First-principles data

GaAs(110) with a KCl(100) overlayer; r2SCAN+rVV10 with HSE06 band edges; valence offset (film less substrate) -2.94 eV; conduction offset (film less substrate) 2.35 eV
MgSe(100) with a LiBr(100) overlayer; r2SCAN+rVV10 with HSE06 band edges; valence offset (film less substrate) -2.16 eV; conduction offset (film less substrate) 1.44 eV
Pmn21 Te2SO7(010) on Fm-3m NaF(100); r2SCAN+rVV10 with HSE06 band edges; valence offset (film less substrate) -1.03 eV; conduction offset (film less substrate) -5.04 eV
hexagonal MoTe$_{2}$(0001) with a GeSe(100) overlayer; r2SCAN+rVV10 with HSE06 band edges; valence offset (film less substrate) 0.256 eV; conduction offset (film less substrate) 0.379 eV
Si(111) with a TiO$_{2}$(110) [P4$_{2}$/mnm] overlayer; r2SCAN+rVV10 with HSE06 band edges; valence offset (film less substrate) -2.83 eV; conduction offset (film less substrate) -0.573 eV; vs experiment: the interface of Si with TiO2 (amorphous): conduction band offset 0.1 eV (TiO2's edge is the higher, film); the interface of Si with TiO2 (anatase): valence band offset 1 eV (Si's edge is the higher, film, amorphous interfacial layer present, temperature-dependent leakage current)
TiO$_{2}$(100) [P4$_{2}$/mnm] with a ZnSe(100) overlayer; r2SCAN+rVV10 with HSE06 band edges; valence offset (film less substrate) 2.77 eV; conduction offset (film less substrate) 1.73 eV
F-43m GaSb(110) on P2/c ScNbO4(110), fit 2; r2SCAN+rVV10 with HSE06 band edges; valence offset (film less substrate) 4.20 eV; conduction offset (film less substrate) -0.324 eV
Si(100) with a Sm$_{2}$O$_{2}$S(01$\bar{1}$1) overlayer; r2SCAN+rVV10 with HSE06 band edges (remark: 4f levels left out); valence offset (film less substrate) -2.37 eV; conduction offset (film less substrate) 0.443 eV
Pmc21 ScAlN2(100) [wurtzite (11-20)] on Pmn21 Cu3AsS4(010), fit 2; r2SCAN+rVV10 with HSE06 band edges; valence offset (film less substrate) -0.143 eV; conduction offset (film less substrate) 3.10 eV
Bi$_{2}$TeO$_{6}$(010) with a BaMoO$_{4}$(001) overlayer; r2SCAN+rVV10 with HSE06 band edges; valence offset (film less substrate) -0.952 eV; conduction offset (film less substrate) 1.61 eV
Cs$_{2}$PbCl$_{6}$(111) with a hexagonal MoTe$_{2}$(0001) overlayer; r2SCAN+rVV10 with HSE06 band edges; valence offset (film less substrate) 1.73 eV; conduction offset (film less substrate) 0.518 eV
F-43m ScNiSb(100) on P-3m1 BaMg2P2(10-11); r2SCAN+rVV10 with HSE06 band edges; valence offset (film less substrate) 1.34 eV; conduction offset (film less substrate) -0.0605 eV
Fd-3m ZnGa2O4(100) on I-42m Cu2HgSiTe4(001); r2SCAN+rVV10 with HSE06 band edges; valence offset (film less substrate) -3.04 eV; conduction offset (film less substrate) 0.683 eV
AlInP$_{2}$(001) [zincblende (100)] with a RbF(100) overlayer; r2SCAN+rVV10 with HSE06 band edges; valence offset (film less substrate) -4.16 eV; conduction offset (film less substrate) 1.40 eV
Te$_{2}$SO$_{7}$(010) with a BaMg$_{2}$As$_{2}$(10$\bar{1}$1) overlayer; r2SCAN+rVV10 with HSE06 band edges; valence offset (film less substrate) 4.19 eV; conduction offset (film less substrate) 0.937 eV
Fm-3m LiF(100) on P63/mmc MoSe2(0001), fit 2; r2SCAN+rVV10 with HSE06 band edges; valence offset (film less substrate) -4.20 eV; conduction offset (film less substrate) 6.24 eV